Simulation summary

formula, symmetry, case, functional, remark, result
Rb3BAs2, "C2/c, no. 15", at 3 GPa, PET-MAD-S 1.6 (machine-learned potential), -, lowest optical-branch frequency at the BZ center (negative for an imaginary mode) 47.80 1/cm
ordered CdSe0.4Te0.6, "R3m, no. 160", -, Stillinger-Weber (force field), -, lowest optical-branch frequency at the BZ center (negative for an imaginary mode) 32.67 1/cm
Y6Pb3O2, I4/mmm, -, MACE-MPA-0 (machine-learned potential), -, lowest optical-branch frequency at the BZ center (negative for an imaginary mode) 36.05 1/cm
TaNi, "P4/nmm, no. 129", -, AM05, -, lowest optical-branch frequency at the BZ center (negative for an imaginary mode) 142.0 1/cm
L12 Ni3Sn, -, -, DFT-r2SCAN, -, lowest optical-branch frequency at the BZ center (negative for an imaginary mode) 147.7 1/cm
hexagonal gallium nitride, -, +2% biaxial strain in the (10-10) plane, DFT-HSE06, -, lowest optical-branch frequency at the BZ center (negative for an imaginary mode) 144.7 1/cm
hafnium lead carbide MAX phase, -, -0.75% biaxial strain in the (0001) plane, DFT-PBEsol, -, lowest optical-branch frequency at the BZ center (negative for an imaginary mode) 44.60 1/cm
Sr2TiSnO6, "C2/m, no. 12", -, DFT-PBEsol, -, lowest optical-branch frequency at the BZ center (negative for an imaginary mode) 60.91 1/cm; mean clamped-ion dielectric constant 5.013; orientationally averaged refractive index in the long-wavelength limit 2.239
MgLi2SiSe4, "Pmn21, no. 31", -, DFT-PBEsol, -, lowest optical-branch frequency at the BZ center (negative for an imaginary mode) 44.02 1/cm; mean clamped-ion dielectric constant 5.000; orientationally averaged refractive index in the long-wavelength limit 2.236
β-cristobalite silica, "I-42d, no. 122", +1% uniaxial strain along [110], DFT-PBEsol, -, lowest optical-branch frequency at the BZ center (negative for an imaginary mode) 117.9 1/cm
NbSbP2O10, "P4mm, no. 99", -0.8% biaxial strain in the (001) plane, DFT-r2SCAN, -, lowest optical-branch frequency at the BZ center (negative for an imaginary mode) -105.8 1/cm; mean clamped-ion dielectric constant 3.667; orientationally averaged refractive index in the long-wavelength limit 1.915; birefringence n_∥ − n_⊥ relative to the optic axis 0.018
SrPb5Te6, "C2/m, no. 12", +4.5% biaxial strain in the (010) plane, DFT-PBEsol, -, lowest optical-branch frequency at the BZ center (negative for an imaginary mode) -38.13 1/cm
Cs4AuCuAs2, "C2/m, no. 12", at 4 GPa, DFT-r2SCAN, -, lowest optical-branch frequency at the BZ center (negative for an imaginary mode) 45.03 1/cm
cubic antiperovskite manganese copper nitride, -, -, DFT-r2SCAN, not the ground state, lowest optical-branch frequency at the BZ center (negative for an imaginary mode) 146.4 1/cm
InGa3AsBi3, "Amm2, no. 38", +1% biaxial strain in the (001) plane, GAM, -, lowest optical-branch frequency at the BZ center (negative for an imaginary mode) 28.73 1/cm
ordered Ge0.5Si5.5C, "R3m, no. 160", -, DFT-PBEsol, -, lowest optical-branch frequency at the BZ center (negative for an imaginary mode) 56.87 1/cm